Computed values

Q: What does r2SCAN, from the optical spectrum give for CaSiB [P-6m2]?
A: The Drude plasma frequency is 4.73 eV.

Task: estimate the r2SCAN, from the optical spectrum result for SrPtSb-type BaPtAs.
Answer: Drude plasma frequency 4.41 eV

Task: estimate the r2SCAN, from the optical spectrum result for KPtGe [#62].
Answer: Drude plasma frequency 3.83 eV

Task: estimate the r2SCAN, from the optical spectrum result for SrCa3Pt [Cmmm].
Answer: Drude plasma frequency 2.36 eV

Task: estimate the r2SCAN+rVV10, from the optical spectrum result for CsCl-type LiHg [#221].
Answer: Drude plasma frequency 8.53 eV

Q: What does r2SCAN+rVV10, from the optical spectrum give for AgTeSe [#164]?
A: The Drude plasma frequency is 5.10 eV.

Task: estimate the r2SCAN+rVV10, from the optical spectrum result for InBN [#29].
Answer: Drude plasma frequency 6.34 eV

Q: What does r2SCAN+rVV10, from the optical spectrum give for Na2Li3Hg2Bi5 [P3m1]?
A: The Drude plasma frequency is 1.89 eV.

Task: estimate the r2SCAN, from the optical spectrum result for SrCd7P [#107].
Answer: Drude plasma frequency 4.97 eV

Task: estimate the PBE, from the optical spectrum result for CaY2Sn2 [#127] (wavelength: 300, thickness: 10).
Answer: Drude plasma frequency 1.98 eV

Task: estimate the PBEsol, from the optical spectrum result for Mg2In [#139] (wavelength: 633, thickness: 10).
Answer: Drude plasma frequency 8.79 eV

Q: What does r2SCAN, from the optical spectrum give for MnP-type palladium monosilicide?
A: The Drude plasma frequency is 5.46 eV.

Task: estimate the r2SCAN, from the optical spectrum result for iridium oxide (IrO2) [#136].
Answer: Drude plasma frequency 3.92 eV

Q: What does r2SCAN+rVV10, from the optical spectrum give for ZrBi [#63]?
A: The Drude plasma frequency is 2.19 eV.

Q: What does r2SCAN+rVV10, from the optical spectrum give for AcTeSe [#71]?
A: The Drude plasma frequency is 3.30 eV.

Task: estimate the r2SCAN, from the optical spectrum result for CaAuGa [#62].
Answer: Drude plasma frequency 4.08 eV

Task: estimate the r2SCAN+rVV10, from the optical spectrum result for MgRhH2 [#123] (wavelength: 633, thickness: 10).
Answer: Drude plasma frequency 6.13 eV

Q: What does PBEsol, from the optical spectrum give for Zr3Se4 [#65] (wavelength: 633, thickness: 10)?
A: The Drude plasma frequency is 4.47 eV.

Q: What does r2SCAN+rVV10, from the optical spectrum give for Ta2Si2N5 [#187]?
A: The Drude plasma frequency is 2.11 eV.

Task: estimate the r2SCAN, from the optical spectrum result for MgCuIn [#62] (wavelength: 633, thickness: 10).
Answer: Drude plasma frequency 5.28 eV

Q: What does r2SCAN+rVV10, from the optical spectrum give for Y2Tl2C [#164] (wavelength: 633, thickness: 10)?
A: The Drude plasma frequency is 4.12 eV.

Q: What does r2SCAN, from the optical spectrum give for LuIrP [#62]?
A: The Drude plasma frequency is 3.00 eV.

Task: estimate the PBEsol, from the optical spectrum result for BaCd2In2 [#139] (wavelength: 300, thickness: 10).
Answer: Drude plasma frequency 5.42 eV

Q: What does r2SCAN, from the optical spectrum give for ScPt [#63]?
A: The Drude plasma frequency is 4.94 eV.

Q: What does r2SCAN, from the optical spectrum give for K2Nb2O5 [#123]?
A: The Drude plasma frequency is 3.96 eV.

Task: estimate the r2SCAN, from the optical spectrum result for LuTa2B6 [#191].
Answer: Drude plasma frequency 5.89 eV

Q: What does r2SCAN, from the optical spectrum give for SrAu5 [#216]?
A: The Drude plasma frequency is 4.33 eV.

Task: estimate the r2SCAN, from the optical spectrum result for Mg2Cd [#141].
Answer: Drude plasma frequency 7.44 eV

Q: What does r2SCAN+rVV10, from the optical spectrum give for HfAs2 [Pnma]?
A: The Drude plasma frequency is 1.63 eV.

Q: What does r2SCAN, from the optical spectrum give for LiTlIn [#99]?
A: The Drude plasma frequency is 6.99 eV.

Task: estimate the r2SCAN, from the optical spectrum result for YZr3S6 [#12].
Answer: Drude plasma frequency 3.92 eV

Task: estimate the r2SCAN+rVV10, from the optical spectrum result for ZnBN [#166].
Answer: Drude plasma frequency 4.99 eV